Q: What does r2SCAN give for a-SiO2/largely crystalline HfO2 with a dipole layer of Ge oxide dosed at 3.6×10¹⁴ cations cm⁻² (remark: a learned potential made the glass; this method failed its lab check)?
A: The shift in threshold voltage is 0.013 V, the thickness increase is 1.422 Å and the energy relative to the crystalline oxide, normalised per cation is 0.408 eV.

Task: estimate the r2SCAN+rVV10 result for Mo2C(010) on a Cu2ZnGeSe4(101) substrate.
Answer: shortest film–substrate distance 2.45 Å and interfacial dipole energy -0.58 eV

Q: What does r2SCAN give for AuCu on α-Ga2O3(11-20)?
A: The specific interfacial energy is 1.72 J m⁻².

Q: What does dielectric-dependent PBE0 give for the a-Y0.9Si0.1O1.55/4H-SiC interface (remark: a learned potential made the glass)?
A: The calculated forbidden gap width of the dielectric is 6.024 eV.

Q: What does r2SCAN+rVV10 give for LaPb3(110) on a rhombohedral GeTe(11-20) substrate (remark: this method failed a lab check: work of separation)?
A: The ideal work of separation (W_sep) is 0.94 J m⁻².

Q: What does r2SCAN+rVV10 with HSE06 band edges give for CdTe(100) deposited on RbAlF4(100)?
A: The valence band offset ΔE_v (positive if lower in RbAlF4) is 5.78 eV and the conduction band offset ΔE_c (positive if lower in RbAlF4) is -2.59 eV.

Task: estimate the r2SCAN+rVV10 result for Li(110) on MoB(112) (α-MoB structure).
Answer: separation work 2.33 J m⁻², work of adhesion (capped at twice the metal surface energy) 1.10 J m⁻², θ_c 0 ° and interfacial distance 1.80 Å

Task: estimate the r2SCAN+rVV10 with HSE06 band edges result for I4/m Ta4N5(100) on C2/m As2Te3(001) (remark: this method failed a lab check: a barrier's change between two metals on one substrate).
Answer: Schottky barrier Φ_n -0.03 eV and Schottky barrier Φ_p 0.70 eV

Q: What does HSE06 give for N in place of As at the interface of In0.25Ga0.75As on GaAs(001) (1.56×10¹⁴ per cm²)?
A: The relative energy (As site in bulk-like GaAs vs. main interface site) is 0.15 eV, the energy on the As site in the first atomic layer of In0.25Ga0.75As relative to the main interface site is 0.00 eV and the relative energy (As site in bulk-like In0.25Ga0.75As vs. main interface site) is 0.00 eV.

Task: estimate the r2SCAN result for the Rh2Sn/6H-SiC(0001) interface.
Answer: specific interfacial energy 0.75 J m⁻²

Q: What does r2SCAN+rVV10 give for monolayer SnSe2 contacted by ZrC(100)?
A: The ideal work of separation (unrelaxed) is 0.902 J m⁻², the interlayer distance is 2.839 Å, the contact work function is 4.109 eV and the vacuum level shift on adding the 2D layer is 0.932 eV.

Task: estimate the a dielectric-dependent hybrid + spin-orbit coupling result for the interface of β-(InxGa1−x)2O3 (x = 0.25) with β-(InxGa1−x)2O3 (x = 0.125), strained to β-In0.5Ga1.5O3 (−201) (remark: this method failed a lab check: barrier for holes).
Answer: valence band offset ΔE_v (positive if lower in β-In0.25Ga1.75O3) 0.119 eV

Q: What does a dielectric-dependent hybrid + spin-orbit coupling give for the interface of β-AlxIn1−xGaO3 (x = 0.75) with β-(AlxGa1−x)2O3 (x = 0.125), strained to β-Ga2O3 (010) (remark: this method failed a lab check: barrier for holes)?
A: The valence band offset ΔE_v (positive if lower in β-Al0.25Ga1.75O3) is -0.046 eV.

Task: estimate the r2SCAN result for a-HfO2 covered by crystalline RuTi, with 4.5 O/nm² at the interface (remark: a learned potential made the glass).
Answer: metal work function after separation from the dielectric 4.341 eV and work of separation W_sep without relaxation 3.442 J m⁻²

Task: estimate the r2SCAN+rVV10 with dielectric-dependent hybrid r2SCAN band edges result for AgInSe2(103) deposited on AgInS2(103), lattice match 3 (remark: not checked against measurements).
Answer: valence band offset ΔE_v (positive if lower in AgInS2) 0.42 eV and conduction band offset ΔE_c (positive if lower in AgInS2) -0.29 eV

Task: estimate the HSE06 + spin-orbit coupling result for the interface of GaAs1−xPx (x = 0.875) with In0.375Al0.25Ga0.375P, strained to GaAs (110).
Answer: conduction band offset ΔE_c (positive if lower in GaAs0.125P0.875) 0.158 eV, valence band offset ΔE_v (positive if lower in In0.375Al0.25Ga0.375P) 0.303 eV, calculated band gap E_g of GaAs0.125P0.875 1.721 eV and calculated band gap E_g of In0.375Al0.25Ga0.375P 2.182 eV

Task: estimate the r2SCAN+rVV10 result for Al(001) on a LiYF4(112) (scheelite structure) substrate (remark: this method failed a lab check: a work of adhesion's change between two substrates).
Answer: separation work 0.33 J m⁻², work of adhesion (capped at twice the metal surface energy) 0.33 J m⁻² and θ_c 137 °

Task: estimate the r2SCAN with HSE06 band edges result for Re3Ag on amorphous Al2O3 (remark: a learned potential made the glass; doubtful).
Answer: Schottky barrier Φ_p 4.27 eV

Q: What does r2SCAN with HSE06 band edges give for a-ZrO2 covered by largely disordered IrZr, with 7 O/nm² at the interface (remark: a learned potential made the glass; doubtful)?
A: The Schottky barrier Φ_p is 3.939 eV.

Q: What does r2SCAN+rVV10 with HSE06 band edges give for CuSbS2(001) deposited on Sr2ZnN2(001)?
A: The valence band offset ΔE_v (positive if lower in Sr2ZnN2) is -0.57 eV and the conduction band offset ΔE_c (positive if lower in Sr2ZnN2) is -0.55 eV.

Q: What does r2SCAN with HSE06 band edges give for largely disordered Cu3Ba on amorphous Al2O3 with 4.5 O/nm² between them (remark: a learned potential made the glass; doubtful)?
A: The Schottky barrier Φ_p is 4.887 eV.

Q: What does a dielectric-dependent hybrid + spin-orbit coupling give for the interface of BaSnO3 with Sr0.5Ca0.5Zr0.75Hf0.25O3, strained to BaSnO3 (001) (remark: this method failed a lab check: barrier for electrons)?
A: The conduction band offset ΔE_c (positive if lower in BaSnO3) is 3.013 eV.

Q: What does r2SCAN give for the TaGe2/GaN(000-1) interface?
A: The specific interfacial energy is 1.89 J m⁻².

Task: estimate the r2SCAN+rVV10 result for NbO(100) on a V3Sn(100) substrate.
Answer: ideal work of separation (W_sep) 4.21 J m⁻², shortest film–substrate distance 1.98 Å and work function of NbO minus that of V3Sn -0.46 eV